First-principles data

Crystal, Space group, Functional, Result, measured
n = 3 Ruddlesden–Popper Sr4Ti3O10, -, r2SCAN, formation energy from the elements -3.4 eV atom⁻¹, -
lanthanum bismuth iridium oxide (LaBiIrO6), P-1, r2SCAN, cell volume per atom 14 A^3/atom, -
Li2ZnSiO4, I-42m, r2SCAN, bulk modulus B 109 GPa, -
cubic perovskite BaMoO3, Pm-3m, PBE, formation energy from the elements -2.4 eV atom⁻¹, formation enthalpy -289 kcal/mol (298 K)
lanthanum fluoride, P6_3/m, PBE0, calculated direct band gap 10.56 eV; volumetric mass density 4.89 g/cm3, "LaF3 (P-3c1): band gap 9.7 eV; LaF3 (hexagonal, P-3c1): density 5.94 g/cm³"
cobalt silicide (Co3Si), P6_3/mmc, PBEsol, magnetization M 0.0 μB/atom, -
Ti2TaSiC2, P6_3/mmc, r2SCAN, formation energy from the elements -0.9 eV atom⁻¹, -
K3LiGeO4, C2, PBE, formation energy from the elements -1.7 eV atom⁻¹, -
OsN2Br2, Fmm2, rev-vdW-DF2, magnetization M 0.0 μB/atom, -
strontium manganese phosphide (SrMnP2), P2_1/m, r2SCAN, volumetric mass density 4.02 g/cm3; E_hull (compound itself excluded from the hull) 41 meV atom⁻¹; cohesive energy 3.89 eV atom⁻¹; density of states at the Fermi level 0.06 per eV per atom, -
Heusler Co2TiGe, -, r2SCAN, volumetric mass density 8.10 g/cm3; cohesive energy 5.01 eV atom⁻¹; density of states at the Fermi level 0.199 per eV per atom, -
bismuth titanium sulfide (BiTi6S8), P-6, r2SCAN, magnetization M 0.0 μB/atom, -
PbSiN2, Pna21, r2SCAN, cell volume per atom 14 A^3/atom, -
sodium lithium silicide (NaLiSi2), C2/c, r2SCAN, high-frequency dielectric constant ε∞ (r2SCAN) 8.13, -
MgNi2TeO6, R3, r²SCAN+U, calculated band gap 2.6 eV, -
Li5Cu2O4(O2)2, Pm, PBE, magnetization M 0.1 μB/atom, -